First-principles data

* orthorhombic C4H11NO2Te [Pmn21, #31]: r²SCAN+D3(BJ) (remark: doubtful: it relaxed to a cell whose proportions differ from the given one's by over 8%) mean electron mass 0.94 electron masses